CsFeF3 (Cmmm) by r²SCAN+U shifted to the HSE06 gap => energy at which direct absorption first reaches 1 per micrometre 6.22 eV, computed blueshift of the absorption onset from the bandgap 2.04 eV, energy at which direct absorption first reaches 10 per micrometre 6.30 eV, α_dir(589 nm) 0.00 per μm, η_max of an ideal 0.5 μm thick solar cell (direct transitions only) 0.0 %
Cl5GaNa4 (C2/m, monoclinic) by r²SCAN shifted to the HSE06 gap => energy at which direct absorption first reaches 1 per micrometre 4.82 eV, computed blueshift of the absorption onset from the bandgap 0.23 eV, energy at which direct absorption first reaches 10 per micrometre 4.87 eV, α_dir(589 nm) 0.00 per μm, η_max of an ideal 0.5 μm thick solar cell (direct transitions only) 0.0 %
BiGaO5Zr (C2/c, monoclinic) by r²SCAN shifted to the HSE06 gap => energy at which direct absorption first reaches 1 per micrometre 3.73 eV, computed blueshift of the absorption onset from the bandgap 0.61 eV, energy at which direct absorption first reaches 10 per micrometre 4.13 eV, α_dir(589 nm) 0.00 per μm, η_max of an ideal 0.5 μm thick solar cell (direct transitions only) 0.9 %
Rb3Ce2NdSe6 (C2/m) by r²SCAN+rVV10 shifted to the HSE06 gap (remark: 4f levels left out) => energy at which direct absorption first reaches 1 per micrometre 3.22 eV, computed blueshift of the absorption onset from the bandgap 0.31 eV, energy at which direct absorption first reaches 10 per micrometre 5.05 eV, α_dir(589 nm) 0.00 per μm, η_max of an ideal 0.5 μm thick solar cell (direct transitions only) 1.6 %
Bi2WO4(TeO3)2 (C2/c) by r²SCAN shifted to the HSE06 gap with spin–orbit coupling => energy at which direct absorption first reaches 1 per micrometre 3.77 eV, computed blueshift of the absorption onset from the bandgap 0.16 eV, energy at which direct absorption first reaches 10 per micrometre 3.90 eV, α_dir(589 nm) 0.00 per μm, η_max of an ideal 0.5 μm thick solar cell (direct transitions only) 0.3 %
CaO4V2 (C222_1, orthorhombic) by r²SCAN+U shifted to the HSE06 gap => energy at which direct absorption first reaches 1 per micrometre 2.92 eV, computed blueshift of the absorption onset from the bandgap 0.02 eV, energy at which direct absorption first reaches 10 per micrometre 2.93 eV, α_dir(589 nm) 0.00 per μm, η_max of an ideal 0.5 μm thick solar cell (direct transitions only) 5.5 %
Rb2Mn3Se4 (Ibam) by r²SCAN+rVV10 shifted to the HSE06 gap => energy at which direct absorption first reaches 1 per micrometre 3.42 eV, computed blueshift of the absorption onset from the bandgap 0.13 eV, energy at which direct absorption first reaches 10 per micrometre 3.81 eV, α_dir(589 nm) 0.00 per μm, η_max of an ideal 0.5 μm thick solar cell (direct transitions only) 1.6 %
Li4O5U (I4/m, tetragonal) by r²SCAN shifted to the HSE06 gap with spin–orbit coupling => energy at which direct absorption first reaches 1 per micrometre 3.85 eV, computed blueshift of the absorption onset from the bandgap 0.23 eV, energy at which direct absorption first reaches 10 per micrometre 4.89 eV, α_dir(589 nm) 0.00 per μm, η_max of an ideal 0.5 μm thick solar cell (direct transitions only) 0.2 %
(NH4)2SrFe(CN)6 (P2_1/c, monoclinic) by r²SCAN+rVV10 shifted to the HSE06 gap => energy at which direct absorption first reaches 1 per micrometre 5.96 eV, computed blueshift of the absorption onset from the bandgap 0.05 eV, energy at which direct absorption first reaches 10 per micrometre 6.03 eV, α_dir(589 nm) 0.00 per μm, η_max of an ideal 0.5 μm thick solar cell (direct transitions only) 0.0 %
Ca4PdO6 (R-3c) by r²SCAN shifted to the HSE06 gap => energy at which direct absorption first reaches 1 per micrometre 3.84 eV, computed blueshift of the absorption onset from the bandgap 0.25 eV, energy at which direct absorption first reaches 10 per micrometre 4.12 eV, α_dir(589 nm) 0.00 per μm, η_max of an ideal 0.5 μm thick solar cell (direct transitions only) 0.2 %
potassium fluorotitanate (P6_3mc, hexagonal) by r²SCAN shifted to the HSE06 gap => energy at which direct absorption first reaches 1 per micrometre 7.23 eV, computed blueshift of the absorption onset from the bandgap 0.02 eV, energy at which direct absorption first reaches 10 per micrometre 7.51 eV, α_dir(589 nm) 0.00 per μm, η_max of an ideal 0.5 μm thick solar cell (direct transitions only) 0.0 %
CaHIS (P6_3mc, hexagonal) by r²SCAN+rVV10 shifted to the HSE06 gap => energy at which direct absorption first reaches 1 per micrometre 5.29 eV, computed blueshift of the absorption onset from the bandgap 0.53 eV, energy at which direct absorption first reaches 10 per micrometre 5.49 eV, α_dir(589 nm) 0.00 per μm, η_max of an ideal 0.5 μm thick solar cell (direct transitions only) 0.0 %
La3NBr6 (Pbca) by r²SCAN+rVV10 shifted to the HSE06 gap => energy at which direct absorption first reaches 1 per micrometre 4.40 eV, computed blueshift of the absorption onset from the bandgap 0.10 eV, energy at which direct absorption first reaches 10 per micrometre 4.71 eV, α_dir(589 nm) 0.00 per μm, η_max of an ideal 0.5 μm thick solar cell (direct transitions only) 0.0 %
AgF6NiRh (P4_2nm, tetragonal) by r²SCAN+U shifted to the HSE06 gap => energy at which direct absorption first reaches 1 per micrometre 2.94 eV, computed blueshift of the absorption onset from the bandgap 0.02 eV, energy at which direct absorption first reaches 10 per micrometre 2.98 eV, α_dir(589 nm) 0.00 per μm, η_max of an ideal 0.5 μm thick solar cell (direct transitions only) 5.3 %
gallium(I) tetrachloroaluminate (Pnna, orthorhombic) by r²SCAN+rVV10 shifted to the HSE06 gap => energy at which direct absorption first reaches 1 per micrometre 5.41 eV, computed blueshift of the absorption onset from the bandgap 0.16 eV, energy at which direct absorption first reaches 10 per micrometre 5.42 eV, α_dir(589 nm) 0.00 per μm, η_max of an ideal 0.5 μm thick solar cell (direct transitions only) 0.0 %
C7H16N6O3 (P-1, triclinic) by r²SCAN+rVV10 shifted to the HSE06 gap => energy at which direct absorption first reaches 1 per micrometre 4.04 eV, computed blueshift of the absorption onset from the bandgap 0.01 eV, energy at which direct absorption first reaches 10 per micrometre 4.26 eV, α_dir(589 nm) 0.00 per μm, η_max of an ideal 0.5 μm thick solar cell (direct transitions only) 0.0 %